Computed values

(Mg, O)-codoped zb-GaN (Mg on 4.17% of cation sites, O on 4.17% of anion sites) (fully relaxed, single Ga<sub>46</sub>Mg<sub>2</sub>N<sub>46</sub>O<sub>2</sub> SQS) was studied in LDA (remark: not checked against measurements), where its energy difference from the wurtzite phase, E − E<sub>wurtzite</sub> equals 13.3 meV per formula unit. Within r²SCAN, layered hexagonal (held flat) AlN with Sc on 33.3% of the cation sites (stress-free, one quasi-random Al32Sc16N48 cell) (remark: not checked against measurements) is found to have an energy difference from the wurtzite phase, E − E<sub>wurtzite</sub> of 86.3 meV per formula unit. layered hexagonal (held flat) AlN with Sc on 33.3% of the cation sites, with the dopants filling whole columns along c (stress-free, Al32Sc16N48 cell) was studied in HSE06 on r2SCAN+rVV10 geometries (remark: not checked against measurements), where its energy difference from the wurtzite phase, E − E<sub>wurtzite</sub> equals 104.1 meV per formula unit. Within r2SCAN+rVV10, layered hexagonal GaN doped with 50 cat% Y, held flat (fully relaxed, single Ga<sub>24</sub>Y<sub>24</sub>N<sub>48</sub> SQS) (remark: not checked against measurements) is found to have an energy difference from the wurtzite phase, E − E<sub>wurtzite</sub> of 143.2 meV per formula unit. Within PBEsol, zinc blende ZnO (stress-free) (remark: not checked against measurements) is found to have an energy difference from the wurtzite phase, E − E<sub>wurtzite</sub> of 14.0 meV per formula unit. layered hexagonal (held flat) AlN with Y on 4.17% of the cation sites (stress-free, one quasi-random Al46Y2N48 cell) was studied in r2SCAN+rVV10 (remark: not checked against measurements), where its energy difference from the wurtzite phase, E − E<sub>wurtzite</sub> equals 221.7 meV per formula unit. Within LDA, rock salt Al0.67Sc0.33N with compensating vacancies on 2.08% of the cation sites and compensating vacancies on 2.08% of the N sites (fully relaxed, single Al<sub>31</sub>Sc<sub>16</sub>N<sub>47</sub> SQS) (remark: the same calculation in r2SCAN+rVV10 missed its lab check) is found to have an energy difference from the wurtzite phase, E − E<sub>wurtzite</sub> of -30.0 meV per formula unit. Within PBEsol, NaCl-type GaN with 4.17% Li and 8.33% Zr substitution on the cation sublattice (fully relaxed, single Ga<sub>42</sub>Zr<sub>4</sub>Li<sub>2</sub>N<sub>48</sub> SQS) (remark: the same calculation in r2SCAN+rVV10 missed its lab check) is found to have an energy difference from the wurtzite phase, E − E<sub>wurtzite</sub> of 634.4 meV per formula unit. Within HSE06 on r2SCAN+rVV10 geometries, rock salt AlN with Zn on 16.7% of the cation sites and Ta on 8.33% of the cation sites (stress-free, one quasi-random Al36Zn8Ta4N48 cell) (remark: the same calculation in r2SCAN+rVV10 missed its lab check) is found to have an energy difference from the wurtzite phase, E − E<sub>wurtzite</sub> of 329.8 meV per formula unit. Within HSE06 on r2SCAN+rVV10 geometries, B3-type AlN with cation-site occupancies of 16.7% Zn and 16.7% Hf (fully relaxed, single Al<sub>32</sub>Zn<sub>8</sub>Hf<sub>8</sub>N<sub>48</sub> SQS) (remark: not checked against measurements) is found to have an energy difference from the wurtzite phase, E − E<sub>wurtzite</sub> of 39.5 meV per formula unit. Within r2SCAN+rVV10, La-substituted AlN in the zinc blende structure, with a La cation site fraction of 16.7% (fully relaxed, single Al<sub>40</sub>La<sub>8</sub>N<sub>48</sub> SQS) (remark: not checked against measurements) is found to have an energy difference from the wurtzite phase, E − E<sub>wurtzite</sub> of 143.6 meV per formula unit. B-doped rocksalt Al<sub>0.75</sub>Sc<sub>0.25</sub>N with 2.08% of the cation sites substituted (fully relaxed, single Al<sub>35</sub>Sc<sub>12</sub>BN<sub>48</sub> SQS) was studied in HSE06 on r2SCAN+rVV10 geometries (remark: the same calculation in r2SCAN+rVV10 missed its lab check), where its energy difference from the wurtzite phase, E − E<sub>wurtzite</sub> equals 169.5 meV per formula unit. layered hexagonal Al<sub>0.75</sub>Sc<sub>0.25</sub>N doped with 4.17 cat% In, held flat (fully relaxed, single Al<sub>34</sub>Sc<sub>12</sub>In<sub>2</sub>N<sub>48</sub> SQS) was studied in HSE06 on r2SCAN+rVV10 geometries (remark: not checked against measurements), where its energy difference from the wurtzite phase, E − E<sub>wurtzite</sub> equals 140.1 meV per formula unit. B1-phase Al<sub>0.75</sub>Sc<sub>0.25</sub>N with Zr occupying 18.8% of the cation sites and 6.25% of the cation sites vacant for charge compensation (fully relaxed, single Al<sub>24</sub>Sc<sub>12</sub>Zr<sub>9</sub>N<sub>48</sub> SQS) was studied in PBEsol (remark: the same calculation in r2SCAN+rVV10 missed its lab check), where its energy difference from the wurtzite phase, E − E<sub>wurtzite</sub> equals -41.1 meV per formula unit. layered hexagonal (held flat) AlN with Ga on 8.33% of the cation sites (stress-free, one quasi-random Al44Ga4N48 cell) was studied in PBEsol (remark: not checked against measurements), where its energy difference from the wurtzite phase, E − E<sub>wurtzite</sub> equals 221.5 meV per formula unit. rock salt AlN with B on 8.33% of the cation sites and Lu on 8.33% of the cation sites (stress-free, one quasi-random Al40B4Lu4N48 cell) was studied in r2SCAN+rVV10 (remark: this method missed its lab check), where its energy difference from the wurtzite phase, E − E<sub>wurtzite</sub> equals 321.5 meV per formula unit.